Computed values

Q: What does r²SCAN ΔSCF on r²SCAN+rVV10 geometries give for a surface Ta atom (bonded to 5 N, and to F of the adsorbate; 0.7 Å below the adsorbate-free surface's top heavy atom; one of 3 alike) beside reacted MoF6 (split into F5Mo (on N and Ta) and F (on Ta)) on structurally distorted (100)-oriented cubic TaN with a bare surface (θ = 0.65 nm⁻²) (remark: its lab check passed, but had no case like this; the thin slab distorts; the surface is metastable, as it has a lower form; the slab is probably too thin, so it may be 0.4 eV off; its calibration, in a metal, may not carry over; other products may be lower)?
A: The Ta 4f7/2 XPS peak position on a Fermi-referenced binding-energy scale calibrated with one measured line is 24.10 eV.